First-principles data

Within PET-OMat-S (machine-learned potential), the (10-10) face of trigonal Ag2 Au1 In1 [P-3m1] (slab thickness = 13.1 Å) is found to have a specific surface energy of 0.36 J/m2.
An In-for-Ti substitution (In(Ti)) in ramsdellite TiO2 [Pnma] (1/8 substitution) was studied in SOGGA11, where its total spin moment ms of the cell equals 1 μ_B and its maximum spin magnetic moment on a single atom equals 0.458 μ_B.
Within HSE, the (001) face of tetragonal Au8 V1 [I4/mmm] (slab thickness = 8.0 Å) (remark: not the ground state; doubtful: it includes the strain energy of another functional's geometry) is found to have a specific surface energy of 1.02 J/m2.
ZrTi3Se8 [P2/m] was studied in r²SCAN+D3(BJ), where its Ti–neighbour distance averaged over the 6 closest atoms equals 2.561 Å.
A Ga-for-Si substitution (Ga(Si)) (site 2 of 3) in hexagonal Mg9 Si5 [P63/m] (1/10 substitution) was studied in GGA-PBEsol, where its mean density of states in a window of roughly ±0.4 eV centred on EF equals 0.215 states/eV per atom.
tetragonal Co1 Ga1 Zr4 [P4/mcc] was studied in r²SCAN, where its mean density of states in a window of roughly ±0.4 eV centred on EF equals 1.189 states/eV per atom.
Within PBEsol+SOC, monoclinic Ge3 S2 Se3 Sn2 [Cm] (remark: doubtful: it includes the strain energy of another functional's geometry) is found to have a formation energy of -0.33 eV atom⁻¹.
Within r²SCAN+D3(BJ)-ATM+SOC, Hf3Rh2PdGaAl2 [Amm2] (remark: doubtful: it includes the strain energy of another functional's geometry) is found to have a formation energy of -0.88 eV atom⁻¹.
Within HSE, a Se-for-O substitution (Se(O)) in 2H-CuAlO2 (1/16 substitution) (remark: doubtful: it includes the strain energy of another functional's geometry) is found to have a substitution energy of 5.71 eV.
monoclinic Ba3 Cu4 Sb4 [C2/m] was studied in r²SCAN+SOC, where its mean density of states in a window of roughly ±0.4 eV centred on EF equals 0.215 states/eV per atom.
Mg2Cd3S4Te [R3m] was studied in optB88-vdW, where its theoretical bandgap energy equals 0.46 eV.
Nb4W3 [R-3m] was studied in PBEsol+DMFT, where its max. long-lived d moment (PM state) equals 0.085 μ_B, its maximum equal-time d-shell moment equals 1.716 μ_B and its quasiparticle mass enhancement factor m*/mb equals 1.062.